{"formula": "tetragonal GeSi₃O₈", "sg": "P4̄", "xc": "DFT (r2SCAN)", "net moment [μB per atom]": 0.00}
{"formula": "monoclinic BiO(PO₄)", "sg": "C2/c", "xc": "DFT (r2SCAN)", "net moment [μB per atom]": 0.00}
{"formula": "orthorhombic KNiPt₄Si₃", "sg": "Cmcm", "xc": "DFT (r2SCAN)", "net moment [μB per atom]": 0.00}
{"formula": "cubic perovskite RbPbCl₃", "sg": "Pm3̄m", "xc": "DFT-PBE", "net moment [μB per atom]": 0.00}
{"formula": "monoclinic AgTcCl₆", "sg": "C2", "xc": "HSE06+D3", "net moment [μB per atom]": 0.25}
{"formula": "monoclinic Cs₂Li₃I₅", "sg": "C2/m", "xc": "r²SCAN+rVV10", "net moment [μB per atom]": 0.00}
{"formula": "hexagonal LiBaBi", "sg": "P6₃/mmc", "xc": "DFT-PBE", "net moment [μB per atom]": 0.00}
{"formula": "hexagonal K₃MnBr₅", "sg": "P6₃/mcm", "xc": "r²SCAN+U+rVV10", "net moment [μB per atom]": 0.00}
{"formula": "trigonal NiVN", "sg": "P3m1", "xc": "DFT (r2SCAN)", "net moment [μB per atom]": 0.20}
{"formula": "Ba2SiO3(CO3)", "sg": "P1", "xc": "DFT (r2SCAN)", "net moment [μB per atom]": 0.00}
{"formula": "orthorhombic Cs₂CdBr₄", "sg": "Ama2", "xc": "r²SCAN+rVV10", "net moment [μB per atom]": 0.00}
{"formula": "monoclinic K₃YCr₂O₆", "sg": "C2/m", "xc": "r²SCAN+U", "remark": "the magnetic order is undecided", "net moment [μB per atom]": 0.50}
{"formula": "rhombohedral MgV₅O₆", "sg": "R3̄m", "xc": "r²SCAN+U", "net moment [μB per atom]": 0.00}
{"formula": "RbKSn2", "sg": "Cc", "xc": "DFT (r2SCAN)", "net moment [μB per atom]": 0.00}
{"formula": "Na(ClO4)He4", "sg": "Amm2", "xc": "PBE0", "net moment [μB per atom]": 0.00}
{"formula": "orthorhombic Y₆NiZnSn", "sg": "Immm", "xc": "DFT (r2SCAN)", "net moment [μB per atom]": 0.00}
{"formula": "orthorhombic Zn₄FeO₅", "sg": "Aem2", "xc": "r²SCAN+U", "net moment [μB per atom]": 0.00}
{"formula": "tetragonal Rb₃Y₂H₈", "sg": "I4/mmm", "xc": "DFT-PBE", "net moment [μB per atom]": 0.00}
{"formula": "monoclinic Eu₂CrTaO₆", "sg": "P2₁/c", "xc": "DFT-PBE", "net moment [μB per atom]": 1.10}
{"formula": "FeRuF6", "sg": "R-3", "xc": "DFT (r2SCAN)", "net moment [μB per atom]": 0.00}
{"formula": "orthorhombic Lu₂Ni₂Al", "sg": "Immm", "xc": "DFT (r2SCAN)", "net moment [μB per atom]": 0.00}
{"formula": "orthorhombic NiIn₂Sn", "sg": "Cmcm", "xc": "DFT (r2SCAN)", "net moment [μB per atom]": 0.00}
{"formula": "Na3Pd6Tl2", "sg": "Pmm2", "xc": "DFT (r2SCAN)", "net moment [μB per atom]": 0.00}
{"formula": "tetragonal SrRh₂B₂", "sg": "I4/mmm", "xc": "DFT-PBE", "net moment [μB per atom]": 0.00}
{"formula": "orthorhombic TaFeGe", "sg": "Amm2", "xc": "DFT (r2SCAN)", "net moment [μB per atom]": 0.00}
{"formula": "orthorhombic Cd(OH)₂", "sg": "Pmn2₁", "xc": "r²SCAN+D4", "net moment [μB per atom]": 0.00}
{"formula": "Y2RuGa6", "sg": "Fm-3m", "xc": "rev-vdW-DF2", "net moment [μB per atom]": 0.00}
{"formula": "orthorhombic Na₂FeCl₄", "sg": "Pbam", "xc": "r²SCAN+U+rVV10", "net moment [μB per atom]": 0.00}
{"formula": "PrHCl2", "sg": "P63/mmc", "xc": "optB86b-vdW", "remark": "4f moments left out", "net moment [μB per atom]": 0.00}
{"formula": "hexagonal PaN", "sg": "P6₃/mmc", "xc": "DFT (r2SCAN)", "net moment [μB per atom]": 0.00}
{"formula": "MnTaTe4", "sg": "P-3m1", "xc": "r²SCAN+rVV10", "remark": "the magnetic order is undecided", "net moment [μB per atom]": 0.55}
{"formula": "tetragonal LaIr₂P₂", "sg": "P4/nmm", "xc": "DFT (r2SCAN)", "net moment [μB per atom]": 0.00}